DFT results

formula; symmetry; method; average volume per atom [A^3/atom]
ordered LiI₀.₂₅Cl₀.₇₅; Pm3̄m; r2SCAN+rVV10; 19.4